Computed values

When the (101) surface of BaCu2As2 in I4/mmm (3.9 Å thick) is calculated with r²SCAN, the calculated E_gap is 0.00 eV.
We ran GGA-PBEsol on the (110) surface of B11 TiAg (6.1 Å thick) and found that its calculated E_gap is 0.00 eV.
We ran PBE+U on ordered Hf0.25Zr0.5Ti0.25O2 in Amm2 and found that its calculated E_gap is 3.13 eV.
We ran PBE0@PBE on the (010) surface of ordered Hf0.5Zr0.5O2 in P21/c (9.8 Å thick) and found that its calculated E_gap is 6.73 eV.